- C22H14N2 in P21/c, monoclinic, external pressure of 1 GPa: non-SCC DFTB+LJ (tight binding) (remark: doubtful) electron effective mass 8.24 electron masses
- C4H9PO4Se in Pc, monoclinic: r2SCAN+D3(BJ)-ATM (remark: doubtful) electron effective mass 2.97 electron masses
- C2N4O4S3 in C2/c, at 3 GPa: rVV10 (remark: doubtful) electron effective mass 2.40 electron masses
- SrCaCu4O4 in I-4m2, tetragonal, +4.5% [100]/[001] shear strain: DFT-HSE06 (remark: doubtful: the cells may differ in a second way, such as a distortion that only some of them made, so their differences needn't come from the stated change) electron effective mass 0.36 electron masses